DFT results

When SnP2 (Pa-3) is calculated with GGA-PBEsol, the lowest optical-branch frequency at the BZ center (negative for an imaginary mode) is 60.32 cm⁻¹.
We ran GGA-PBEsol on orthorhombic AlIn5P3Sb3 (Amm2) and found that its lowest optical-branch frequency at the BZ center (negative for an imaginary mode) is 19.48 cm⁻¹.
When orthorhombic hafnium zirconium nitride HfZr2N (Cmmm) is calculated with SevenNet-l3i5 (machine-learned potential), the lowest optical-branch frequency at the BZ center (negative for an imaginary mode) is 81.06 cm⁻¹.
When monoclinic calcium ruthenium niobium oxide Ca2RuNbO6 (C2/m) is calculated with MACE-MPA-0 (machine-learned potential), the lowest optical-branch frequency at the BZ center (negative for an imaginary mode) is 87.27 cm⁻¹.
We ran PET-MAD-S 1.6 (machine-learned potential) on tetragonal ZnHg2STe2 (I-4m2) and found that its lowest optical-branch frequency at the BZ center (negative for an imaginary mode) is 32.22 cm⁻¹.
When Pb2BeZnSe4 (Pmmm) is calculated with MACE-MPA-0 (machine-learned potential), the lowest optical-branch frequency at the BZ center (negative for an imaginary mode) is -306.6 cm⁻¹.
When SrLiTeF (P4/nmm) is calculated with GGA-PBEsol, the lowest optical-branch frequency at the BZ center (negative for an imaginary mode) is 76.11 cm⁻¹.
When cubic CoAuAl intermetallic (F-43m) is calculated with PET-OMat-S (machine-learned potential) (remark: not the ground state), the lowest optical-branch frequency at the BZ center (negative for an imaginary mode) is 165.2 cm⁻¹.